First-principles data

Te substituting for Mo (site 1 of 2) in β-MgMoO4 (space group C2/m) (1 in 4) was studied in DFT (r2SCAN), where its median energy of the optical transitions equals 8.101 eV.